Computed values

Q: What does r2SCAN give for a (110)-oriented Ca2LaRh surface [Cmcm] (film thickness 11.2 Å)?
A: The surface formation energy is 0.8 J m⁻².

Task: estimate the HSE06 result for Al_Mn in CrF5Mn [C2/c] (on 1 of 4 sublattice sites).
Answer: energy of substitution -1.2 eV

Q: What does EAM (force field) give for Zr4PtAg [P4/mmm] (remark: without LO-TO splitting)?
A: The highest phonon wavenumber at q = 0 (without LO–TO splitting) is 187 cm^-1.

Task: estimate the r2SCAN result for In3PdRu2Sc3 [P-62m].
Answer: theoretical energy gap 0.0 eV

Task: estimate the BEEF-vdW result for Ge2Sn [Cm] (remark: doubtful: the average over energy may be far from the value at the Fermi level itself, and can even change the other way).
Answer: density of electronic states g(E) within roughly 0.4 eV on either side of the Fermi level 0.113 states/eV per atom

Q: What does vdW-DF2 give for BaCaAg2As2 [P-3m1]?
A: The incompressibility is 42 GPa.

Task: estimate the HSE06 result for the (100) surface of Cu2InAlTe4 [I-42m] (12.2 Å film).
Answer: average nearest-neighbor distance ⟨dNN⟩ 2.608 Å, geometric slab thickness excluding atomic radii 12.03 Å and shortest interatomic contact 2.529 Å

Q: What does r2SCAN give for a (101)-oriented Ir2Ta surface [I4_1/amd] (film thickness 7.7 Å)?
A: The density of electronic states g(E) within roughly 0.2 eV on either side of the Fermi level is 0.681 states/eV per atom.

Task: estimate the r2SCAN result for a slab cut parallel to the (010) plane of Ca2O4V (thickness ≈ 14 Å, indices referred to the ordered cell, Sr substituted for the outermost Ca).
Answer: ionization potential (IP) 1.9 eV

Task: estimate the r2SCAN+rVV10+SOC result for Ir_S in InS [Pnnm] (on 1 of 16 sublattice sites).
Answer: energy of substitution 3.5 eV

Q: What does PBEsol give for Co3O6Rb [C2/m]?
A: The incompressibility is 73 GPa.

Task: estimate the r2SCAN+SOC result for a (010)-oriented AlC4Nb2Ti surface [C2/m] (film thickness 6.2 Å).
Answer: workfunction 3.8 eV

Q: What does MACE-MPA-0 (machine-learned potential) give for a (11-20)-oriented CuRu surface [P-6m2] (film thickness 5.2 Å)?
A: The surface formation energy is 2.0 J m⁻².

Task: estimate the PBEsol+DMFT result for a (110)-oriented FNiO2 surface [C222_1] (film thickness 7.9 Å).
Answer: highest long-lived on-site d-electron moment in the paramagnetic (PM) phase 1.871 Bohr magnetons and instantaneous d-shell moment (maximum over sites) 1.940 Bohr magnetons

Task: estimate the MACE-MPA-0+D3(BJ) (machine-learned potential) result for Vac_I^× (next to 1 Cl and 1 I) in ClI [Cm] (I-rich limit, 32-atom supercell).
Answer: defect formation enthalpy ΔHf 0.8 eV

Task: estimate the optB86b-vdW result for Ni_i^× in As4Ca2NiPd3 [P-4m2] (vs. pure elements, 30 atoms/cell) (remark: doubtful: it includes the strain energy of another functional's geometry).
Answer: defect formation enthalpy ΔHf 0.9 eV

Q: What does HSE06 give for post-perovskite CaO3Ru?
A: The density of electronic states g(E) within roughly 0.4 eV on either side of the Fermi level is 0.314 states/eV per atom.

Q: What does GAM give for Cl_Te (6-fold site) in Bi3STe2 [P-3m1] (on 1 of 12 sublattice sites) (remark: doubtful)?
A: The net magnetic moment of the simulation cell (spin only) is 0.326 Bohr magnetons and the max. atomic spin moment ms is 0.031 Bohr magnetons.

Task: estimate the r2SCAN result for V3FeGaSe8 [R3m].
Answer: a-axis length 7.202 Å and lattice constant c 17.39 Å

Q: What does PBEsol give for Sb_Te in ordered KTe0.5S1.5 [P2_1/c] (on 1 of 4 sublattice sites)?
A: The net magnetic moment of the simulation cell (spin only) is 1.002 Bohr magnetons and the max. atomic spin moment ms is 0.154 Bohr magnetons.

Q: What does HSE06+D3(BJ) give for Se10Sn3Ta2 [P-1]?
A: The density of electronic states g(E) within roughly 0.4 eV on either side of the Fermi level is 0.178 states/eV per atom.

Q: What does HSE06 give for a slab cut parallel to the (110) plane of MgZn2Zr (≈12 Å thick, Mg → Hf substitution at the outermost Mg sites)?
A: The theoretical energy gap is 0.0 eV.

Task: estimate the SCAN+rVV10 result for Cr2MnSe6Ti [R3].
Answer: max. atomic spin moment ms 4.215 Bohr magnetons

Q: What does r2SCAN+rVV10 give for a (110)-oriented AlCoRuTi surface [F-43m] (film thickness 8.3 Å)?
A: The workfunction is 4.6 eV.

Task: estimate the LDA result for CrKSeTe [R3m] (remark: doubtful: it includes the strain energy of another functional's geometry).
Answer: formation energy from the elements -0.6 eV/atom

Task: estimate the HSE06 result for a (010)-oriented Al4As4GaP surface [Cm] (film thickness 8.0 Å).
Answer: ionization potential (IP) 5.9 eV

Task: estimate the AM05 result for AgAlAu2 [P4/mmm] (remark: doubtful: it includes the strain energy of another functional's geometry).
Answer: formation energy from the elements -0.3 eV/atom

Task: estimate the HSE06 result for Vac_O^× (site 3 of 4) in InLiO8W2 [C2/c] (48-site supercell).
Answer: theoretical max. energy gap near EF 2.711 eV and theoretical energy gap between occupied and unoccupied states 2.711 eV

Q: What does r2SCAN give for Nb5S2 [I4/mmm]?
A: The formation energy from the elements is -0.7 eV/atom.

Task: estimate the r2SCAN+D3(BJ) result for Ta_i^× in HfSe6TaTi [P3m1] (36-site supercell).
Answer: largest displacement magnitude among host-lattice atoms 2.942 Å

Task: estimate the r2SCAN result for GeIr7NiSn3 [Cm].
Answer: density ρ 16.43 g/cm^3, average nearest-neighbor distance ⟨dNN⟩ 2.628 Å, a-axis length 12.24 Å, b-axis lattice constant 4.019 Å, lattice constant c 8.608 Å and conventional unit-cell parameter β 118.9 degrees

Task: estimate the r2SCAN result for Al4Ba7Ge9 [Fmm2].
Answer: a-axis length 10.39 Å, b-axis lattice constant 25.77 Å and lattice constant c 8.712 Å